DFT results

At the ωB97X-D3(BJ) level, the gas-phase abstraction WOCl4 + CH3 → WOCl3 + CH3Cl shows a Hirshfeld charge on the W in the first product of 0.63 e, a C-Cl distance (new bond in the second product) of 1.77 Å, a C-Cl Mayer bond order (new bond in the second product) of 0.97 and a Hirshfeld charge on the C in the second product of -0.08 e.
At the ωB97X-D3(BJ) level, the gas-phase abstraction WH2Cp2 + H → WHCp2 + H2 shows a Hirshfeld charge on the W in the first product of 0.20 e, a H-H distance (new bond in the second product) of 0.76 Å and a H-H Mayer bond order (new bond in the second product) of 1.00.
According to ωB97X-D3(BJ), the gas-phase reaction WCl5 + Si(NH2)3 → WCl4 + SiCl(NH2)3 (second reactant: a molecular model of a K centre, which is a threefold Si with an unpaired electron; surface modeled: silicon nitride) has a Hirshfeld charge on the W in the first product of 0.48 e, a Si-Cl distance (new bond in the second product) of 2.07 Å, a Si-Cl Mayer bond order (new bond in the second product) of 1.10 and a Hirshfeld charge on the Si in the second product of 0.44 e.
According to ωB97X-D3(BJ), the gas-phase abstraction WH2Cp2 + CH3 → WHCp2 + CH4 has a Hirshfeld charge on the W in the first product of 0.20 e, a C-H distance (new bond in the second product) of 1.10 Å, a C-H Mayer bond order (new bond in the second product) of 1.00 and a Hirshfeld charge on the C in the second product of -0.17 e.
At the ωB97X-D3(BJ) level, the gas-phase abstraction WH2Cp2 + Cl → WHCp2 + HCl shows a Hirshfeld charge on the W in the first product of 0.20 e, a Cl-H distance (new bond in the second product) of 1.28 Å, a Cl-H Mayer bond order (new bond in the second product) of 0.99 and a Hirshfeld charge on the Cl in the second product of -0.13 e.
At the ωB97X-D3(BJ) level, the gas-phase reaction WF6 + Si(OSiH3)3 → WF5 + SiF(OSiH3)3 (second reactant: a molecular model of an E′ centre, which is a threefold Si with an unpaired electron; surface modeled: silica) shows a Hirshfeld charge on the W in the first product of 0.94 e, a Si-F distance (new bond in the second product) of 1.58 Å, a Si-F Mayer bond order (new bond in the second product) of 1.22 and a Hirshfeld charge on the Si at the reaction site in the second product of 0.63 e.
At the ωB97X-D3(BJ) level, the WOCl3 + HCl abstraction channel of the gas-phase H + WOCl4 reaction shows a Hirshfeld charge on the W in the first product of 0.63 e, a H-Cl distance (new bond in the second product) of 1.28 Å and a H-Cl Mayer bond order (new bond in the second product) of 0.99.